Calculated properties

- tetragonal ordered Mg0.6Cd0.4Se in I-4m2, #119: PBEsol+D3 E_form -0.9 eV atom⁻¹
- CaMgGa2 in Fm-3m: DFT-LDA (remark: doubtful: it includes the strain energy of another functional's geometry) E_form -0.4 eV atom⁻¹
- tetragonal TiGeSi in P4/mmm, #123: GGA-PBEsol E_form -0.4 eV atom⁻¹
- trigonal In3Al3P2Sb4 in P3m1, #156: HSE E_form -0.3 eV atom⁻¹
- NaLi2BiBr6 in R3: GGA-PBEsol E_form -1.4 eV atom⁻¹
- CaAu2AgZn2 in P-3m1: r²SCAN E_form -0.4 eV atom⁻¹
- rhombohedral MoHf2S6 in R-3, #148: r2SCAN-L (remark: doubtful: it includes the strain energy of another functional's geometry) E_form -1.4 eV atom⁻¹
- triclinic Ca3Hf3Sb2P4 in P-1, #2: r²SCAN E_form -1.2 eV atom⁻¹
- hexagonal InAuO2 in P63/mmc, #194: HSE E_form -1.0 eV atom⁻¹
- tetragonal PbSi6C7 in I-4m2, #119: r²SCAN E_form 0.0 eV atom⁻¹
- trigonal In7Sn2 in P-31m, #162: HSE E_form 0.0 eV atom⁻¹
- Ni3InSn2 in P6/mmm: N12 E_form -0.4 eV atom⁻¹
- tetragonal W3TiCN3 in P4mm, #99: r²SCAN E_form -0.4 eV atom⁻¹
- trigonal RaMgSbH in P3m1, #156: r²SCAN E_form -0.9 eV atom⁻¹
- Cd2Zn4Se3Te3 in P3m1: OFR2 E_form -0.6 eV atom⁻¹
- rhombohedral NaSnCl3 in R3c, #161: GGA-PBEsol E_form -1.4 eV atom⁻¹
- trigonal Zr3Se2Te4 in P-3m1, #164: r2SCAN+D3(BJ) E_form -1.2 eV atom⁻¹
- tetragonal InPtPd2 in P4/mmm, #123: PET-OMAD-S (machine-learned potential) E_form -0.4 eV atom⁻¹
- Cs3HF2 in P-3m1: rev-vdW-DF2 E_form -1.9 eV atom⁻¹
- Sn2GePb5 in Cmm2: r2SCAN+SOC E_form 0.1 eV atom⁻¹
- tetragonal Sr3MgAg2 in P4/mmm, #123: MS0 E_form -0.2 eV atom⁻¹
- trigonal HfSn2O6 in P-31m, #162: MACE-MPA-0+D3(BJ) (machine-learned potential) E_form -2.4 eV atom⁻¹
- monoclinic Ti2ZrC in C2/m, #12: r²SCAN E_form -0.5 eV atom⁻¹
- tetragonal MgY2Ag in P4/mmm, #123: vdW-DF3-opt1 E_form -0.2 eV atom⁻¹